Simulation summary

## AlAs, (001) film, thickness t ≈ 8 Å
PBEsol results
DOS within ~0.2 eV of E_F: 0.532 states/eV per atom

## BiGaCS (space group R3m), sheet, 2 layers
PBE+D3(BJ) results
⟨d_NN⟩: 2.139 Å
height difference Δz between the highest and lowest atoms: 12.09 Å
mean layer spacing: 8.021 Å

## tetragonal HfS4Si4Zr3 (space group I4mm, No. 107)
B3LYP results
remark: doubtful: it includes the strain energy of another functional's geometry
mixing enthalpy with respect to P4/nmm ZrSiS and P4/nmm HfSiS: 4.591 meV/atom

## orthorhombic AgCu5Sn2 (space group Pmm2, No. 25), In-on-Ag substitution (InAg), 1 of 4 replaced
PBEsol results
remark: doubtful
substitutional energy: 0.44 eV

## monoclinic Pt3S2Se6Ta (space group Pm, No. 6), neutral Pt vacancy (VPt) (next to 2 S and 4 Se), supercell of 36 atoms
optB88-vdW results
DOS within ~0.4 eV of E_F: 0.348 states/eV per atom

## monoclinic I2SSb2Se (space group P21/m, No. 11), neutral Se vacancy (VSe), supercell of 24 atoms
PBE+D3(BJ) results
average nearest-neighbor outward relaxation at the defect site: -0.199 Å
largest host-atom relaxation distance: 0.549 Å

## monoclinic Se2Zr (space group P21/c, No. 14), As-on-Se substitution (AsSe) (4-fold site), 1 of 16 replaced
r²SCAN+rVV10 results
remark: doubtful: it includes the strain energy of another functional's geometry
substitutional energy: 1.97 eV

## Cs2SnBr2I4 (space group Imm2), (110) surface, 20.6 Å film
PBE results
electron affinity: 5.12 eV

## orthorhombic O4SiSn (space group Cmmm, No. 65), Bi-on-Sn substitution (BiSn), 1 of 4 replaced
PBE+D3 results
remark: doubtful
total magnetization of the cell: 0.252 Bohr magnetons
largest local spin magnetic moment μ_spin: 0.047 Bohr magnetons

## CoNiCu (space group Imm2), (010) surface, 7.0 Å film
PBE results
workfunction: 4.42 eV

## monoclinic GaIn5S2Se4 (space group Cm, No. 8), sheet, layer count 2
PBE+D3(BJ) results
cleavage energy: 0.31 J/m2

## rhombohedral Bi2SeTe2 (space group R-3m, No. 166), sheet, layer count 3
PBE+D3 results
electron affinity: 4.62 eV